Formula, Case, Method, Remark, Result
SiCl2 adsorbate on Ru(0001), -, rev-vdW-DF2, -, shortest Cl–Ru bond length between adsorbate and surface 2.50 Å; shortest Si–Ru bond length between adsorbate and surface 2.35 Å; d_max(Cl-Si) within the adsorbate 2.24 Å
HCl adsorbed on the clean RuAl(110) surface, molecularly adsorbed at 1.00 per nm², r2SCAN+rVV10, "at best metastable, as a reacted form is lower in r2SCAN+rVV10", shortest bond from adsorbate Cl to surface Ru 2.56 Å; largest change in Cl-H bond length on adsorption 0.012 Å